Relaxed structures from a DFT study of the aqueous oxidation of the Si-Si bond of SiH-Si at a corner of a ten-atom cage cut from silicon and capped with H, as on a (111) face (a cluster model of silicon) by peracetic acid with HF; 3 further explicit waters, its parts already together

They can include metastable forms and fragments. Learned potentials proposed many of the starting structures.

The reactants' complex (2 C, 1 F, 27 H, 6 O and 10 Si atoms, singlet), relaxed in B3LYP-D4 in a continuum of water:
46
pbc="F F F"
Si -0.068 -4.744 1.431
Si -1.492 -3.389 0.149
Si -0.325 -2.62 -1.738
Si 1.534 -1.36 -1.056
Si 2.954 -2.717 0.229
Si 1.806 -3.508 2.118
Si 1.092 -1.681 3.408
Si -0.327 -0.311 2.136
Si -2.191 -1.55 1.43
Si 0.818 0.461 0.239
O -3.381 3.184 -0.997
O -2.63 3.187 0.219
C -1.419 3.775 0.102
C -0.739 3.854 1.434
O -0.98 4.187 -0.953
F -0.416 1.319 -3.719
O 1.799 2.113 -3.242
O 1.773 4.007 -1.368
O -2.609 0.978 -2.154
H 0.37 -5.918 0.625
H -0.797 -5.257 2.625
H -2.681 -4.179 -0.285
H 0.128 -3.781 -2.554
H -1.223 -1.788 -2.585
H 2.272 -0.858 -2.253
H 3.431 -3.867 -0.59
H 4.148 -1.936 0.656
H 2.711 -4.374 2.929
H 2.272 -0.895 3.866
H 0.373 -2.169 4.618
H -0.779 0.845 2.962
H -3.073 -0.679 0.6
H -2.98 -2.014 2.604
H -0.086 1.32 -0.567
H 1.989 1.284 0.648
H -1.77 1.094 -2.653
H 0.335 3.671 1.298
H -1.166 3.146 2.154
H -0.87 4.88 1.814
H 0.532 1.653 -3.484
H 1.813 2.797 -2.51
H 2.371 1.387 -2.945
H 2.159 3.689 -0.537
H 0.823 4.153 -1.163
H -2.423 0.288 -1.498
H -3.076 2.322 -1.441

The products' complex (2 C, 1 F, 27 H, 6 O and 10 Si atoms, singlet), relaxed in B3LYP-D4 in a continuum of water:
46
pbc="F F F"
Si -2.458 -2.81 3.104
Si -0.769 -3.432 1.596
Si -1.527 -3.298 -0.626
Si -2.649 -1.296 -1.137
Si -4.228 -0.733 0.502
Si -3.198 -0.638 2.607
Si -1.405 0.882 2.64
Si 0.465 0.169 1.398
Si 1.058 -2.019 2.004
Si -1.087 0.447 -1.317
O 0.163 0.161 -0.25
O 2.854 2.95 -0.362
C 1.695 3.246 -0.655
C 0.757 3.937 0.291
O 1.171 2.998 -1.839
F 2.124 -0.629 -3.975
O 4.263 0.646 -0.897
O 2.324 -1.015 -1.632
O 2.774 1.994 -3.641
H -1.922 -2.875 4.492
H -3.612 -3.747 3.011
H -0.366 -4.845 1.857
H -2.461 -4.434 -0.86
H -0.374 -3.463 -1.556
H -3.332 -1.446 -2.455
H -5.315 -1.75 0.548
H -4.837 0.581 0.158
H -4.199 -0.201 3.623
H -1.859 2.224 2.181
H -0.921 1.011 4.044
H 1.587 1.113 1.632
H 1.379 -2.042 3.458
H 2.262 -2.461 1.248
H -0.489 0.489 -2.671
H -1.701 1.76 -0.998
H 3.788 1.497 -0.754
H 0.61 4.973 -0.056
H -0.227 3.446 0.28
H 1.171 3.946 1.306
H 2.193 -0.822 -2.943
H 2.533 1.067 -3.865
H 2.664 2.495 -4.464
H 3.083 -0.434 -1.33
H 1.538 -0.645 -1.177
H 1.832 2.58 -2.486
H 4.65 0.425 -0.037

An intermediate (2 C, 1 F, 27 H, 6 O and 10 Si atoms, singlet), relaxed in B3LYP-D4 in a continuum of water:
46
pbc="F F F"
Si -1.439 1.201 -4.228
Si -0.985 -1.07 -4.583
Si 1.349 -1.272 -4.57
Si 2.096 -0.807 -2.396
Si 1.534 1.396 -1.821
Si -0.775 1.739 -2.043
Si -1.948 0.397 -0.511
Si -1.147 -1.811 -0.434
Si -1.85 -2.304 -2.773
Si 1.114 -2.314 -0.882
O -0.509 -1.658 1.406
O -1.62 -1.387 2.303
C -1.369 -0.439 3.181
C -2.549 -0.102 4.034
O -0.272 0.118 3.279
F 2.296 3.158 4.041
O 2.072 -0.595 2.475
O 3.296 1.534 2.146
O 0.237 2.239 4.874
H -0.73 2.065 -5.215
H -2.898 1.476 -4.369
H -1.508 -1.477 -5.924
H 1.993 -0.346 -5.546
H 1.765 -2.657 -4.934
H 3.58 -0.966 -2.321
H 1.944 1.673 -0.415
H 2.281 2.349 -2.69
H -1.075 3.176 -1.764
H -3.378 0.389 -0.941
H -1.915 1.102 0.804
H -2.118 -2.855 0.019
H -3.342 -2.179 -2.899
H -1.586 -3.74 -3.13
H 2.021 -2.35 0.312
H 1.195 -3.684 -1.467
H 2.101 -1.156 1.675
H -2.842 0.936 3.809
H -3.394 -0.774 3.845
H -2.248 -0.148 5.091
H 2.948 2.177 2.81
H 1.403 2.778 4.393
H -0.494 2.873 4.798
H 3.092 1.915 1.276
H 2.597 0.323 2.295
H -0.019 1.46 4.314
H 1.096 -0.388 2.672
